formula	system	theory	remark	result
isolated Ga⁰–Sn⁰ atom pair	zero of energy at infinitely separated atoms, lowest electronic state obtained	scalar-relativistic LDA	not checked against measurements	interaction energy (1.3 Å apart) 41.15 eV; interaction energy (1.4 Å apart) 25.97 eV; interaction energy (1.5 Å apart) 16.18 eV; interaction energy (1.6 Å apart) 9.742 eV; interaction energy (1.8 Å apart) 2.637 eV; interaction energy (2 Å apart) -0.445 eV
an isolated pair of neutral S and Kr atoms	lowest electronic state found, relative to the separate atoms	scalar-relativistic Hartree-Fock	not checked against measurements	interaction energy (0.5 Å apart) 1162.8 eV; interaction energy (0.6 Å apart) 651.6 eV; interaction energy (0.7 Å apart) 399.1 eV; interaction energy (0.8 Å apart) 262.7 eV; interaction energy (0.9 Å apart) 178.7 eV; interaction energy (1 Å apart) 121.2 eV
an isolated pair of neutral Cd and Bi atoms	lowest electronic state found, relative to the separate atoms	scalar-relativistic LDA	not checked against measurements; lacks spin-orbit coupling, which matters here	interaction energy (2 Å apart) 3.779 eV; interaction energy (2.2 Å apart) 1.006 eV; interaction energy (2.4 Å apart) -0.073 eV; interaction energy (2.6 Å apart) -0.364 eV; interaction energy (2.8 Å apart) -0.525 eV
isolated Li⁰–Zr⁰ atom pair	zero of energy at infinitely separated atoms, lowest electronic state obtained	scalar-relativistic Hartree-Fock	not checked against measurements	interaction energy (0.35 Å apart) 772.6 eV; interaction energy (0.4 Å apart) 558.9 eV; interaction energy (0.45 Å apart) 409.1 eV; interaction energy (0.5 Å apart) 304.5 eV; interaction energy (0.6 Å apart) 178.4 eV; interaction energy (0.7 Å apart) 111.9 eV
isolated I⁰–Ir⁰ atom pair	zero of energy at infinitely separated atoms, lowest electronic state obtained	scalar-relativistic MP2	not checked against measurements; lacks spin-orbit coupling, which matters here	interaction energy (1.2 Å apart) 136.5 eV; interaction energy (1.3 Å apart) 87.38 eV; interaction energy (1.4 Å apart) 54.84 eV; interaction energy (1.5 Å apart) 33.79 eV; interaction energy (1.6 Å apart) 20.14 eV; interaction energy (1.8 Å apart) 5.675 eV
isolated Rh⁰–W⁰ atom pair	zero of energy at infinitely separated atoms, lowest electronic state obtained	scalar-relativistic PBE0	not checked against measurements	interaction energy (0.9 Å apart) 380.9 eV; interaction energy (1 Å apart) 226.5 eV
an isolated pair of neutral He and Ni atoms	lowest electronic state found, relative to the separate atoms	scalar-relativistic MP2	not checked against measurements	interaction energy (1.4 Å apart) 1.224 eV; interaction energy (1.5 Å apart) 0.848 eV; interaction energy (1.6 Å apart) 0.625 eV; interaction energy (2.4 Å apart) 0.126 eV; interaction energy (2.6 Å apart) 0.078 eV; interaction energy (2.8 Å apart) 0.045 eV
isolated B⁰–Pb⁰ atom pair	zero of energy at infinitely separated atoms, lowest electronic state obtained	scalar-relativistic CCSD(T)	not checked against measurements	interaction energy (0.3 Å apart) 2681.1 eV; interaction energy (0.35 Å apart) 1826.2 eV; interaction energy (0.4 Å apart) 1284.2 eV; interaction energy (0.45 Å apart) 932.2 eV; interaction energy (0.5 Å apart) 694.4 eV; interaction energy (0.6 Å apart) 400.0 eV
isolated Sc⁰–Lu⁰ atom pair	zero of energy at infinitely separated atoms, lowest electronic state obtained	scalar-relativistic r²SCAN	not checked against measurements	interaction energy (2.2 Å apart) -0.225 eV; interaction energy (2.4 Å apart) -0.977 eV
an isolated pair of neutral Pd and Pt atoms	lowest electronic state found, relative to the separate atoms	scalar-relativistic Hartree-Fock	not checked against measurements	interaction energy (0.9 Å apart) 433.4 eV; interaction energy (1 Å apart) 265.5 eV
an isolated pair of neutral Be and B atoms	lowest electronic state found, relative to the separate atoms	scalar-relativistic ωB97M-V	not checked against measurements	interaction energy (0.25 Å apart) 384.2 eV; interaction energy (0.3 Å apart) 261.6 eV; interaction energy (0.35 Å apart) 183.5 eV; interaction energy (0.4 Å apart) 132.5 eV; interaction energy (0.45 Å apart) 98.40 eV; interaction energy (0.5 Å apart) 75.12 eV
isolated Be⁰–Tl⁰ atom pair	zero of energy at infinitely separated atoms, lowest electronic state obtained	scalar-relativistic ωB97M-V	not checked against measurements; lacks spin-orbit coupling, which matters here	interaction energy (2.2 Å apart) -0.001 eV; interaction energy (2.4 Å apart) -0.288 eV
isolated Si⁰–Cs⁰ atom pair	zero of energy at infinitely separated atoms, lowest electronic state obtained	scalar-relativistic r²SCAN	not checked against measurements	interaction energy (1.2 Å apart) 75.23 eV; interaction energy (1.3 Å apart) 52.72 eV; interaction energy (1.4 Å apart) 36.56 eV; interaction energy (1.5 Å apart) 25.11 eV; interaction energy (1.6 Å apart) 17.10 eV; interaction energy (1.8 Å apart) 7.730 eV
isolated Co⁰–Cu⁰ atom pair	zero of energy at infinitely separated atoms, lowest electronic state obtained	scalar-relativistic Hartree-Fock	not checked against measurements	interaction energy (2 Å apart) 1.387 eV
isolated Ne⁰–S⁰ atom pair	zero of energy at infinitely separated atoms, lowest electronic state obtained	scalar-relativistic Hartree-Fock	not checked against measurements	interaction energy (1.4 Å apart) 7.312 eV; interaction energy (1.5 Å apart) 5.589 eV; interaction energy (1.6 Å apart) 4.475 eV; interaction energy (1.8 Å apart) 2.971 eV; interaction energy (2 Å apart) 1.560 eV; interaction energy (2.2 Å apart) 0.801 eV
isolated Rb⁰–Re⁰ atom pair	zero of energy at infinitely separated atoms, lowest electronic state obtained	scalar-relativistic PBE0	not checked against measurements; lacks spin-orbit coupling, which matters here	interaction energy (1.8 Å apart) 7.971 eV; interaction energy (2 Å apart) 3.912 eV; interaction energy (2.2 Å apart) 2.018 eV; interaction energy (2.4 Å apart) 0.948 eV; interaction energy (2.6 Å apart) 0.325 eV; interaction energy (2.8 Å apart) -0.024 eV